r²SCAN+rVV10 predicts that SrGdCuSe3 (space group Pnma) has an electron DOS effective mass of 0.78 mₑ, a Nc at room temperature of 1.7e+19 cm⁻³, a CB1–CB2 separation within the CBM spin channel of 0.18 eV, a mh* of 0.93 mₑ, a DOS effective mass m*_DOS (holes) of 1.1 mₑ and a VB effective density of states at room temperature of 2.9e+19 cm⁻³.
r²SCAN+rVV10 predicts that Sr6Sb3P (space group P21/c) has an electron DOS effective mass of 0.23 mₑ, a Nc at room temperature of 2.8e+18 cm⁻³, a ΔE to next CB of 0.15 eV, a mh* of 2.1 mₑ, a DOS effective mass m*_DOS (holes) of 2.2 mₑ and a VB effective density of states at room temperature of 8.2e+19 cm⁻³.
r2SCAN meta-GGA gives monoclinic Ca₃Ce₂ThN₆ (space group C2/m, no. 12) an electron DOS effective mass of 15 mₑ, a Nc at room temperature of 1.4e+21 cm⁻³, a ΔE to next CB of 0.01 eV, a mh* of 3.4 mₑ, a DOS effective mass m*_DOS (holes) of 5.2 mₑ and a VB effective density of states at room temperature of 3e+20 cm⁻³.
r2SCAN meta-GGA gives trigonal SrInGaF₆ (space group P312, no. 149) an electron DOS effective mass of 0.83 mₑ, a Nc at room temperature of 1.9e+19 cm⁻³, a ΔE to next CB of 1.27 eV, a mh* of 1.9 mₑ, a DOS effective mass m*_DOS (holes) of 2.8 mₑ and a VB effective density of states at room temperature of 1.2e+20 cm⁻³.
r2SCAN meta-GGA gives monoclinic InGaF₄ (space group C2/c, no. 15) an electron DOS effective mass of 1.3 mₑ, a Nc at room temperature of 3.6e+19 cm⁻³, a ΔE to next CB of 0.80 eV, a mh* of 1.3 mₑ, a DOS effective mass m*_DOS (holes) of 1.5 mₑ and a VB effective density of states at room temperature of 4.7e+19 cm⁻³.
r2SCAN meta-GGA gives La2Ti2O5Se2 (space group C2/m) an electron DOS effective mass of 1.6 mₑ, a Nc at room temperature of 4.8e+19 cm⁻³, a ΔE to next CB of 0.08 eV, a mh* of 0.72 mₑ, a DOS effective mass m*_DOS (holes) of 1.7 mₑ and a VB effective density of states at room temperature of 5.5e+19 cm⁻³.
r2SCAN meta-GGA gives orthorhombic Mg₂(O₂)F₅ (space group Cmmm, no. 65) an electron DOS effective mass of 11 mₑ, a Nc at room temperature of 9.6e+20 cm⁻³, a separation between the spin-up and spin-down conduction band minima of 0.71 eV, a mh* of 12 mₑ, a DOS effective mass m*_DOS (holes) of 14 mₑ and a VB effective density of states at room temperature of 1.3e+21 cm⁻³.
r²SCAN+rVV10 predicts that triclinic C₁₂H₁₅F₃N₄O₂Sn (space group P-1, no. 2) has an electron DOS effective mass of 7.9 mₑ, a Nc at room temperature of 5.6e+20 cm⁻³, a ΔE to next CB of 0.08 eV, a mh* of 10 mₑ, a DOS effective mass m*_DOS (holes) of 6.9 mₑ and a VB effective density of states at room temperature of 4.6e+20 cm⁻³.
r²SCAN+rVV10 predicts that monoclinic C₁₆H₁₂CdN₆S₄ (space group P2₁/c, no. 14) has an electron DOS effective mass of 8.7 mₑ, a Nc at room temperature of 6.5e+20 cm⁻³, a ΔE to next CB of 0.00 eV, a mh* of 2.6 mₑ, a DOS effective mass m*_DOS (holes) of 2.3 mₑ and a VB effective density of states at room temperature of 8.6e+19 cm⁻³.
r²SCAN+rVV10 gives monoclinic HgCdIn₂I₄ (space group C2/m, no. 12) an electron DOS effective mass of 1.1 mₑ, a Nc at room temperature of 3e+19 cm⁻³, a ΔE to next CB of 0.71 eV, a mh* of 0.50 mₑ, a DOS effective mass m*_DOS (holes) of 0.62 mₑ and a VB effective density of states at room temperature of 1.2e+19 cm⁻³.
r²SCAN+rVV10 gives monoclinic Ba₃Sr₂CaTe₆ (space group C2/m, no. 12) an electron DOS effective mass of 0.94 mₑ, a Nc at room temperature of 2.3e+19 cm⁻³, a ΔE to next CB of 0.44 eV, a mh* of 0.67 mₑ, a DOS effective mass m*_DOS (holes) of 0.83 mₑ and a VB effective density of states at room temperature of 1.9e+19 cm⁻³.
r²SCAN+rVV10 gives rhombohedral K₂CeI₆ (space group R-3, no. 148) an electron DOS effective mass of 34 mₑ, a Nc at room temperature of 4.9e+21 cm⁻³, a ΔE to next CB of 0.16 eV, a mh* of 3.9 mₑ, a DOS effective mass m*_DOS (holes) of 8.8 mₑ and a VB effective density of states at room temperature of 6.6e+20 cm⁻³.
r²SCAN+rVV10 predicts that CeNdH2Br4 (space group P-6m2) has an electron DOS effective mass of 29 mₑ, a Nc at room temperature of 4e+21 cm⁻³, a CB1–CB2 separation within the CBM spin channel of 0.00 eV, a DOS effective mass m*_DOS (holes) of 18 mₑ, a VB effective density of states at room temperature of 2e+21 cm⁻³ and an energy separation to the next valence band of the same spin of 0.00 eV.
r2SCAN meta-GGA gives rhombohedral GdScO₂ (space group R-3m, no. 166) an electron DOS effective mass of 6.0 mₑ, a Nc at room temperature of 3.7e+20 cm⁻³, a CB1–CB2 separation within the CBM spin channel of 0.10 eV, a mh* of 1.3 mₑ, a DOS effective mass m*_DOS (holes) of 3.3 mₑ and a VB effective density of states at room temperature of 1.5e+20 cm⁻³.
r²SCAN+rVV10 gives monoclinic Rb₂NaNpSe₄ (space group P2/m, no. 10) an electron DOS effective mass of 5.7 mₑ, a Nc at room temperature of 3.4e+20 cm⁻³, a CB1–CB2 separation within the CBM spin channel of 0.04 eV, a mh* of 4.0 mₑ, a DOS effective mass m*_DOS (holes) of 6.9 mₑ and a VB effective density of states at room temperature of 4.6e+20 cm⁻³.
r2SCAN meta-GGA gives TlCeF6 (space group Fm-3m) an electron DOS effective mass of 34 mₑ, a Nc at room temperature of 5e+21 cm⁻³, a CB1–CB2 separation within the CBM spin channel of 0.24 eV, a separation between the spin-up and spin-down conduction band minima of 0.08 eV, a mh* of 3.4 mₑ and a DOS effective mass m*_DOS (holes) of 1.6 mₑ.
r²SCAN+U predicts that Tl2VF4 (space group I4/mmm) has an electron DOS effective mass of 1.2 mₑ, a Nc at room temperature of 3.2e+19 cm⁻³, a CB1–CB2 separation within the CBM spin channel of 0.04 eV, a DOS effective mass m*_DOS (holes) of 37 mₑ, a VB effective density of states at room temperature of 5.6e+21 cm⁻³ and an energy separation to the next valence band of the same spin of 0.00 eV.
r²SCAN+rVV10 gives rhombohedral RbEuCl₃ (space group R3c, no. 161) an electron DOS effective mass of 0.29 mₑ, a Nc at room temperature of 3.8e+18 cm⁻³, a CB1–CB2 separation within the CBM spin channel of 0.65 eV, a separation between the spin-up and spin-down conduction band minima of 0.16 eV, a mh* of 32 mₑ and a DOS effective mass m*_DOS (holes) of 18 mₑ.
r²SCAN+rVV10 gives Rb2KIrBr6 (space group Fm-3m) an electron DOS effective mass of 1.5 mₑ, a Nc at room temperature of 4.4e+19 cm⁻³, a ΔE to next CB of 0.45 eV, a mh* of 2.7 mₑ, a DOS effective mass m*_DOS (holes) of 11 mₑ and a VB effective density of states at room temperature of 9.4e+20 cm⁻³.
r2SCAN meta-GGA predicts that cubic NbFeRuGa (space group F-43m, no. 216) has an electron DOS effective mass of 1.1 mₑ, a Nc at room temperature of 2.7e+19 cm⁻³, a CB1–CB2 separation within the CBM spin channel of 0.05 eV, a mh* of 0.37 mₑ, a DOS effective mass m*_DOS (holes) of 0.66 mₑ and a VB effective density of states at room temperature of 1.4e+19 cm⁻³.
r²SCAN+rVV10 gives rhombohedral HgGeI₂ (space group R3m, no. 160) an electron DOS effective mass of 0.33 mₑ, a Nc at room temperature of 4.7e+18 cm⁻³, a ΔE to next CB of 0.37 eV, a mh* of 0.84 mₑ, a DOS effective mass m*_DOS (holes) of 1.5 mₑ and a VB effective density of states at room temperature of 4.7e+19 cm⁻³.
r²SCAN+rVV10 predicts that C7H5NOS (space group P-1) has an electron DOS effective mass of 4.4 mₑ, a Nc at room temperature of 2.3e+20 cm⁻³, a ΔE to next CB of 0.09 eV, a mh* of 7.9 mₑ, a DOS effective mass m*_DOS (holes) of 6.0 mₑ and a VB effective density of states at room temperature of 3.7e+20 cm⁻³.
r²SCAN+rVV10 gives K3Ce2PuSe6 (space group C2/m) an electron DOS effective mass of 14 mₑ, a Nc at room temperature of 1.4e+21 cm⁻³, a CB1–CB2 separation within the CBM spin channel of 0.03 eV, a separation between the spin-up and spin-down conduction band minima of 0.79 eV, a DOS effective mass m*_DOS (holes) of 16 mₑ and a VB effective density of states at room temperature of 1.5e+21 cm⁻³.
r²SCAN+rVV10 predicts that monoclinic C₁₈H₁₈OSi (space group P2₁, no. 4) has an electron DOS effective mass of 13 mₑ, a Nc at room temperature of 1.2e+21 cm⁻³, a ΔE to next CB of 0.00 eV, a mh* of 8.2 mₑ, a DOS effective mass m*_DOS (holes) of 6.8 mₑ and a VB effective density of states at room temperature of 4.5e+20 cm⁻³.